{"formula": "tetragonal Y3ZnCu2", "sg": "P4/mmm", "xc": "r²SCAN", "ab-plane electron-phonon resistivity at 300 K [μΩ cm]": 32.48, "e-ph resistivity at 300 K (I ∥ c) [μΩ cm]": 37.99, "λe-ph": 0.480, "conduction-electron mean free path at 300 K [nm]": 4.141}